With DFT (PBEsol), we obtain for an α-In2Se3-structured In2S3 single layer (at +2% biaxial strain, in a form with sixfold metals and the middle anion moved towards a lower metal, on the polar form's lattice) (remark: not checked against measurements) a total energy referenced to the polar state of 28.05 meV per 5-atom cell.
With r²SCAN+rVV10, we obtain for an α-In2Se3-structured Ga2Se3 single layer (at +2% biaxial strain, in a form with sixfold metals and the middle anion centred (AbCaB), on the polar form's lattice) (remark: not checked against measurements) a total energy referenced to the polar state of 553.69 meV per 5-atom cell.